DFT results

Task: estimate the LDA result for Heusler MnPd2Sn.
Answer: wavenumber of the lowest-lying optical phonon at the Brillouin zone centre (negative if imaginary) 112.5 1/cm

Q: What does HSE06 give for B2NP (#156)?
A: The wavenumber of the lowest-lying optical phonon at the Brillouin zone centre (negative if imaginary) is 288.4 1/cm.

Q: What does r²SCAN give for Ba3GeO (#74)?
A: The wavenumber of the lowest-lying optical phonon at the Brillouin zone centre (negative if imaginary) is 13.11 1/cm.

Q: What does PBEsol give for Ba2SrRuO6 (#87) (ε_biax = -1% in the (001) plane) (remark: not the ground state)?
A: The wavenumber of the lowest-lying optical phonon at the Brillouin zone centre (negative if imaginary) is 55.49 1/cm.

Q: What does r²SCAN+rVV10 give for Cu2CrS4 (#111) (ε_biax = +2% in the (001) plane) (remark: doubtful)?
A: The wavenumber of the lowest-lying optical phonon at the Brillouin zone centre (negative if imaginary) is 96.28 1/cm.

Task: estimate the PBEsol result for In2GaN3 (#164) (-0.75% [0001] uniaxial strain).
Answer: wavenumber of the lowest-lying optical phonon at the Brillouin zone centre (negative if imaginary) 107.3 1/cm, isotropic average of the lattice thermal conductivity tensor at 300 K 3.934 W m⁻¹ K⁻¹, lattice contribution to the thermal conductivity normal to the c axis at 300 K 3.816 W m⁻¹ K⁻¹, κ_L along the c axis at 300 K 4.168 W m⁻¹ K⁻¹ and orientation-averaged phonon thermal conductivity at 300 K for isotopically pure material 3.938 W m⁻¹ K⁻¹

Task: estimate the HSEsol result for W2Re (#65).
Answer: wavenumber of the lowest-lying optical phonon at the Brillouin zone centre (negative if imaginary) 73.47 1/cm

Q: What does HSE06 give for ordered Mg0.25Hg0.25Zn0.5S (#160) (ε_biax = -1.2% in the (0001) plane)?
A: The wavenumber of the lowest-lying optical phonon at the Brillouin zone centre (negative if imaginary) is 33.79 1/cm.

Task: estimate the optB86b-vdW result for CaLiLuIn (#216).
Answer: wavenumber of the lowest-lying optical phonon at the Brillouin zone centre (negative if imaginary) 100.0 1/cm

Q: What does AM05 give for ordered Mg0.5Hg0.5S0.75Te0.25 (#65)?
A: The wavenumber of the lowest-lying optical phonon at the Brillouin zone centre (negative if imaginary) is 45.20 1/cm.

Q: What does PBEsol give for Y2TeH4 (#166) (with the lattice vectors of La2TeH4)?
A: The wavenumber of the lowest-lying optical phonon at the Brillouin zone centre (negative if imaginary) is 71.81 1/cm.

Task: estimate the HSE06 result for Zr2RuZn (#123).
Answer: wavenumber of the lowest-lying optical phonon at the Brillouin zone centre (negative if imaginary) 113.1 1/cm

Q: What does PBEsol give for ordered Sc0.25Ga0.25Al0.5N (#25) (ε_biax = +1% in the (001) plane)?
A: The wavenumber of the lowest-lying optical phonon at the Brillouin zone centre (negative if imaginary) is 155.0 1/cm, the average ε_∞ is 5.683 and the mean long-wavelength refractive index is 2.384.

Q: What does PBEsol give for Ga5AlN6 (#65)?
A: The wavenumber of the lowest-lying optical phonon at the Brillouin zone centre (negative if imaginary) is 154.4 1/cm.

Task: estimate the LDA result for VMnGa (#107).
Answer: wavenumber of the lowest-lying optical phonon at the Brillouin zone centre (negative if imaginary) 195.9 1/cm

Q: What does PBEsol give for ZrTiCSe (#187)?
A: The wavenumber of the lowest-lying optical phonon at the Brillouin zone centre (negative if imaginary) is 115.8 1/cm, the phonon-limited in-plane resistivity ρ_ab at 300 K is 15.82 μΩ·cm, the phonon contribution to the c-axis resistivity at 300 K is 25.38 μΩ·cm, the e-ph coupling constant is 0.122 and the conduction-electron mean free path at 300 K is 20.73 nm.

Task: estimate the CHGNet 0.3.0 (machine-learned potential) result for VRhSb (#216) (under an applied pressure of 2.5 GPa).
Answer: wavenumber of the lowest-lying optical phonon at the Brillouin zone centre (negative if imaginary) 99.92 1/cm

Task: estimate the PBEsol result for Rb2Li2ThO4 (#12).
Answer: wavenumber of the lowest-lying optical phonon at the Brillouin zone centre (negative if imaginary) 52.43 1/cm, average ε_∞ 3.327 and mean long-wavelength refractive index 1.824

Task: estimate the rVV10 result for Pt3Se4Te2 (#156) (under an applied pressure of 0.5 GPa).
Answer: wavenumber of the lowest-lying optical phonon at the Brillouin zone centre (negative if imaginary) 30.58 1/cm

Task: estimate the rVV10 result for Pd5SnSe2 (#139) (biaxially strained by +3% in the (001) plane, cell otherwise fixed).
Answer: wavenumber of the lowest-lying optical phonon at the Brillouin zone centre (negative if imaginary) 58.62 1/cm

Task: estimate the SOGGA11 result for WSe3 (Pm-3m) (+2.4% biaxial strain in the (001) plane) (remark: doubtful).
Answer: wavenumber of the lowest-lying optical phonon at the Brillouin zone centre (negative if imaginary) -81.28 1/cm

Task: estimate the AM05 result for ordered Na0.5Li0.5BeSb (#164) (+2.4% [11-20] uniaxial strain).
Answer: wavenumber of the lowest-lying optical phonon at the Brillouin zone centre (negative if imaginary) 47.48 1/cm

Q: What does SevenNet-l3i5 (machine-learned potential) give for Mg2RuGa3 (#166)?
A: The wavenumber of the lowest-lying optical phonon at the Brillouin zone centre (negative if imaginary) is 40.16 1/cm.

Q: What does r²SCAN give for Ba4PI4Br (C2/m) (+1.6% biaxial strain in the (100) plane)?
A: The wavenumber of the lowest-lying optical phonon at the Brillouin zone centre (negative if imaginary) is 18.47 1/cm, the average ε_∞ is 3.700 and the mean long-wavelength refractive index is 1.924.

Task: estimate the PET-OMat-S (machine-learned potential) result for LaSc2Zn (#99).
Answer: wavenumber of the lowest-lying optical phonon at the Brillouin zone centre (negative if imaginary) 85.95 1/cm

Q: What does r²SCAN give for Zr4C5 (I4/m)?
A: The wavenumber of the lowest-lying optical phonon at the Brillouin zone centre (negative if imaginary) is 168.8 1/cm.

Q: What does PET-OMat-S (machine-learned potential) give for MgIr3 (#44) (under an applied pressure of 12 GPa)?
A: The wavenumber of the lowest-lying optical phonon at the Brillouin zone centre (negative if imaginary) is 132.2 1/cm.

Q: What does PET-OMat-S (machine-learned potential) give for MoSi2C3 (#156)?
A: The wavenumber of the lowest-lying optical phonon at the Brillouin zone centre (negative if imaginary) is 123.2 1/cm.

Task: estimate the SevenNet-l3i5 (machine-learned potential) result for Ti3NbCN3 (#25).
Answer: wavenumber of the lowest-lying optical phonon at the Brillouin zone centre (negative if imaginary) 148.0 1/cm

Task: estimate the PET-OMat-S (machine-learned potential) result for ordered NbAs0.25P0.75 (#5) (ε_biax = +0.75% in the (001) plane).
Answer: wavenumber of the lowest-lying optical phonon at the Brillouin zone centre (negative if imaginary) 142.9 1/cm

Q: What does HSE06 give for SnPbSi2O8 (#35)?
A: The wavenumber of the lowest-lying optical phonon at the Brillouin zone centre (negative if imaginary) is 113.1 1/cm.

Q: What does PBEsol give for PbCd2STe2 (#156)?
A: The wavenumber of the lowest-lying optical phonon at the Brillouin zone centre (negative if imaginary) is 28.77 1/cm.